Computed values

- amorphous In-Ga-Zn-O (In:Ga:Zn = 5:1:6), O atom (bonded to 3 In; 2.36 Å from the defect) at interstitial H (charge -1; as a hydroxyl; nearest metals Zn at 2.4 Å, In at 2.6 Å, In at 2.8 Å, In at 2.9 Å and In at 3.1 Å): DFT-r2SCAN (remark: not checked against measurements; a learned potential made the glass; metals trap two of the electrons, and in HSE06 such forms are almost never as stable as charge +1; includes a lasting rearrangement of the glass; without the cell's charged background, about 0.2 eV higher per unit of positive charge; with the core hole its sign may differ) initial-state O 1s binding-energy shift (relative to its element's mean in the defect-free film) -0.86 eV, initial-state O 1s binding-energy shift (relative to the same atom without the defect) -0.51 eV
- amorphous In-Ga-O with In:Ga = 1:2, O atom (bonded to 2 In and 1 Ga; to 3 In and 1 Ga without the defect; 2.26 Å from the defect) at an O vacancy (charge +2; the missing O was bonded to 1 In and 2 Ga; nearest metals Ga at 2.1 Å, In at 2.1 Å, Ga at 2.2 Å, Ga at 2.6 Å and Ga at 3.4 Å): DFT-r2SCAN (remark: not checked against measurements; a learned potential made the glass; includes a lasting rearrangement of the glass; without the cell's charged background, about 0.2 eV higher per unit of positive charge; with the core hole its sign may differ) initial-state O 1s binding-energy shift (relative to its element's mean in the defect-free film) 0.09 eV, initial-state O 1s binding-energy shift (relative to the same atom without the defect) 0.25 eV
- amorphous In-Ga-Zn-O (In:Ga:Zn = 3:1:1), O atom (bonded to 2 In and 2 Zn; 3.76 Å from the defect) at interstitial H (charge +1; as a hydroxyl; nearest metals Ga at 2.5 Å, Zn at 2.6 Å, In at 2.7 Å, In at 2.9 Å and In at 3.1 Å): DFT-r2SCAN (remark: not checked against measurements; a learned potential made the glass; without the cell's charged background, about 0.2 eV higher per unit of positive charge; with the core hole its sign may differ) initial-state O 1s binding-energy shift (relative to its element's mean in the defect-free film) -0.01 eV, initial-state O 1s binding-energy shift (relative to the same atom without the defect) 0.10 eV
- amorphous In-Ga-Zn oxide (In:Ga:Zn = 5:1:3), O atom (bonded to 4 In; 3.89 Å from the defect) at an O vacancy holding two H (charge +2; as one H on metal and a hydroxyl; the missing O was bonded to 3 In and 1 Ga; nearest metals Ga at 1.8 Å, In at 2.3 Å, In at 2.3 Å, In at 2.3 Å and In at 3.5 Å): DFT-r2SCAN (remark: not checked against measurements; a learned potential made the glass; without the cell's charged background, about 0.2 eV higher per unit of positive charge; with the core hole its sign may differ) initial-state O 1s binding-energy shift (relative to its element's mean in the defect-free film) 0.33 eV, initial-state O 1s binding-energy shift (relative to the same atom without the defect) 0.23 eV